Calculated properties

The etch step (*Si)3SiBr + HF(g) → (*Si)3SiF + HBr(g) (HF replacing Br) on Si(111) surface with each topmost Si atom bonded to one Br atom (1.15 nm² cell) was studied in rev-vdW-DF2//r2SCAN+rVV10 (remark: r2SCAN+rVV10 missed its lab check on barriers; a higher saddle may lie on the way), where its activation barrier (from the adsorbed state) equals 1.59 eV, its transition-state energy (relative to the separated reactants) equals 1.41 eV and its reverse barrier (from the adsorbed products) equals 1.79 eV.
Within LAK on r2SCAN geometries, an O atom (bonded to 2 In and 2 Zn; 2.78 Å from the defect) at interstitial H (charge +1; as a hydroxyl; nearest metals Ga at 2.4 Å, Zn at 2.5 Å, Zn at 2.7 Å, Zn at 2.8 Å and Ga at 2.9 Å) in InGaZnO4 in the amorphous state (remark: such values missed their lab check; a learned potential made the glass; includes a lasting rearrangement of the glass) is found to have a quadrupole coupling C_Q of ¹⁷O of 2.88 MHz.
The reaction [C4H9S]* + Ru(tmm)(CO)3 → [C4H9S]Ru(tmm)(CO)2* + CO (Ru(tmm)(CO)3 = tricarbonyl(trimethylenemethane)ruthenium) at a full inhibitor layer of butanethiol (bound by BuSH + OH* → C4H9S* + H2O; 5.6 per nm²), less one molecule per cell, on Cu native-oxide surrogate, Cu2O(100) with 5.6 bridging OH per square nanometer (1.43 nm² cell) was studied in optB88-vdW//r2SCAN+rVV10 (remark: not checked against measurements; from a constrained structure, not a true saddle), where its transition-state energy (relative to the separated reactants) equals 3.68 eV and its activation barrier (from the adsorbed state) equals 4.42 eV.
Within scalar-relativistic ωB97M-V, the isolated neutral N–Se diatomic system (lowest electronic state found, spin-unrestricted) (remark: unlike r2SCAN's) is found to have a net number of unpaired spins (0.4 Å apart) of 1.